Task: estimate the r2SCAN result for an O atom (bonded to 2 In and 2 Zn; 2.77 Å from the defect) at interstitial H (charge -1; as H on metal; nearest metals Zn at 1.7 Å, In at 1.9 Å, In at 3.0 Å, In at 3.3 Å and Ga at 3.4 Å) in amorphous In-Ga-Zn-O (In:Ga:Zn = 3:1:1) (remark: such values missed their lab check; a learned potential made the glass; usually not the lowest form at this charge; the sign means little, as η is near 1).
Answer: quadrupole coupling C_Q of ¹⁷O 1.62 MHz and field-gradient asymmetry η 0.99

Task: estimate the LAK on r2SCAN geometries result for an O atom (bonded to 1 In and 2 Ga; 2.95 Å from the defect) at an O vacancy holding one H (charge -1; as H on metal; the missing O was bonded to 1 In and 2 Ga; nearest metals Ga at 1.5 Å, In at 1.6 Å, Ga at 2.3 Å, Ga at 3.3 Å and Zn at 3.6 Å) in amorphous In-Ga-Zn oxide (In:Ga:Zn = 1:4:1) (remark: such values missed their lab check; a learned potential made the glass; metals trap two of the electrons, and in HSE06 such forms are almost never as stable as charge +1).
Answer: quadrupole coupling C_Q of ¹⁷O 5.82 MHz